DFT results

The (001) face of MgGeO2 in Pnma (slab thickness = 15.1 Å) was studied in PBEsol, where its surface energy equals 0.53 J/m2.

Within r²SCAN, the (11-20) face of Ca2N in R-3m (slab thickness = 7.1 Å) is found to have a surface energy of 0.88 J/m2.

Within PET-OMat-S (machine-learned potential), the (11-20) surface of InGaAs2 in P3m1 (6.3 Å film) is found to have a surface energy of 0.43 J/m2.

The (110) face of CoScTe in F-43m (slab thickness = 10.7 Å) was studied in PBE, where its surface energy equals 1.14 J/m2.

The (001) face of rock salt BiLu (slab thickness = 12.3 Å) was studied in PBEsol, where its surface energy equals 0.58 J/m2.

Within PBE, the (110) face of Zn2Mg3O5 in I4/mmm (slab thickness = 8.5 Å) (remark: doubtful: it includes the strain energy of another functional's geometry) is found to have a surface energy of 0.68 J/m2.

Within PBEsol, the (11-20) face of ZnCdSSe in P3m1 (slab thickness = 4.1 Å) (remark: doubtful: it includes the strain energy of another functional's geometry) is found to have a surface energy of 0.24 J/m2.

The (110) face of rock salt LiCl in Fm-3m (slab thickness = 9.1 Å) was studied in SevenNet-0+D3(BJ) (machine-learned potential), where its surface energy equals 0.56 J/m2.

Within PBEsol, the (110) face of NbTiGe4 in F222 (slab thickness = 8.7 Å) (remark: doubtful: it includes the strain energy of another functional's geometry) is found to have a surface energy of 1.93 J/m2.

Within PET-MAD-S 1.6 (machine-learned potential), the (11-20) surface of ScInN2 in R-3m (8.2 Å film) is found to have a surface energy of 2.40 J/m2.

The (010) surface of W2Si3Ge in Amm2 (4.6 Å film) was studied in PBE, where its surface energy equals 2.00 J/m2.

The (010) surface of Ta2NbN3 in Amm2 (4.4 Å film) was studied in PBEsol, where its surface energy equals 3.43 J/m2.

The (001) face of TiZrO4 in P2/c (slab thickness = 12.7 Å) was studied in PBEsol, where its surface energy equals 1.09 J/m2.

The (100) surface of TiSiO4 in Pmn21 (4.2 Å film) was studied in SevenNet-l3i5 (machine-learned potential), where its surface energy equals 1.65 J/m2.

Within PBEsol, the (11-20) surface of PbSnSSe in P3m1 (4.1 Å film) is found to have a surface energy of 0.23 J/m2.

The (100) face of laurionite-type HPbOBr (slab thickness = 10.9 Å) was studied in LAK (remark: doubtful: it includes the strain energy of another functional's geometry), where its surface energy equals 0.40 J/m2.

Within vdW-DF, the (001) surface of Mg4Sb2O in I4/mmm (7.2 Å film) (remark: doubtful: it includes the strain energy of another functional's geometry) is found to have a surface energy of 0.49 J/m2.

Within r²SCAN, the (11-20) face of AlInSb2 in R3m (slab thickness = 6.7 Å) (remark: doubtful: it includes the strain energy of another functional's geometry) is found to have a surface energy of 0.55 J/m2.

The (11-20) face of Na3Cl2I in P-3m1 (slab thickness = 8.5 Å) was studied in PET-OMAD-S+D3(BJ) (machine-learned potential), where its surface energy equals 0.45 J/m2.

The (11-20) face of Pb2SSe in R-3m (slab thickness = 8.6 Å) was studied in PBE, where its surface energy equals 0.24 J/m2.

Within PBEsol, the (110) face of chalcopyrite GaCuSe2 (slab thickness = 4.0 Å) is found to have a surface energy of 0.36 J/m2.

The (10-10) face of WZ InAs (slab thickness = 11.2 Å) was studied in PBEsol, where its surface energy equals 0.47 J/m2. As measured, InAs (F-43m) has a surface energy of 0.43 J/m² (single crystal, (110) face, indentation).

The (100) surface of Co2NiSi6 in I4/mmm (3.8 Å film) was studied in SevenNet-l3i5 (machine-learned potential), where its surface energy equals 1.55 J/m2.

The (100) face of Hf3Ge2 in P4/mbm (slab thickness = 10.6 Å) was studied in r²SCAN (remark: doubtful: it includes the strain energy of another functional's geometry), where its surface energy equals 2.31 J/m2.

The (11-20) surface of GaP in R-3m (7.8 Å film) was studied in PBE+D3(BJ), where its surface energy equals 1.04 J/m2. As measured, GaP (F-43m) has a surface energy of 2.6 J/m² (single crystal, (100) face, indentation bend fracture).

Within MACE-MPA-0+D3(BJ) (machine-learned potential), the (010) face of Al2GeSiO7 in Cm (slab thickness = 3.9 Å) (remark: doubtful: the cell's symmetry or starting geometry may have kept it from a lower structure) is found to have a surface energy of 2.36 J/m2.

Within vdW-DF2, the (010) face of MoWO5 in Amm2 (slab thickness = 5.6 Å) (remark: doubtful: it includes the strain energy of another functional's geometry) is found to have a surface energy of 0.82 J/m2.

The (11-20) face of PtSeTe in P-3m1 (slab thickness = 5.9 Å) was studied in PBE, where its surface energy equals 0.65 J/m2.

Within PBE, the (010) surface of ZrGeO4 in Cmmm (10.0 Å film) (remark: doubtful: it includes the strain energy of another functional's geometry) is found to have a surface energy of 1.14 J/m2.

The (10-10) surface of ZrSiC2 in P63mc (8.5 Å film) was studied in PET-MAD-S 1.6 (machine-learned potential), where its surface energy equals 1.26 J/m2.

Within PBE, the (001) face of Ni2GeSi in P21/m (slab thickness = 5.8 Å) is found to have a surface energy of 1.30 J/m2.

Within MACE-MPA-0 (machine-learned potential), the (11-20) surface of InAlO3 in R3c (7.7 Å film) is found to have a surface energy of 1.22 J/m2.